We ran rVV10 on C18H10Cl2O2Se2 (space group P21/c) and found that its ΔE_f is -0.2 eV per atom.

When YSc2Al2N5 (space group C2/m, No. 12) (+1% equibiaxial strain in (001)) is calculated with DFT (PBEsol), the mean atomic volume is 11 Å³/atom.

We ran PET-OMat-S (machine-learned potential) on SrVAlS4 (space group P4/nbm, No. 125) and found that its bulk modulus K is 32 GPa.

We ran r2SCAN meta-GGA on K2NaGeOF5 (space group I4mm) (+0.75% biaxial strain in the (110) plane) and found that its reciprocal of the direction-averaged inverse hole effective mass is 2.640 mₑ, its elastic strain energy is 0.219 meV per atom and its mean in-plane stress σ_∥ (positive = tensile) is 0.770 GPa.